DFT results

4H-SiC, input structure: variant 1 in space group P63mc
functional: PBE
remark: doubtful: it includes the strain energy of another functional's geometry
ΔE relative to R3m: -0.21 meV/atom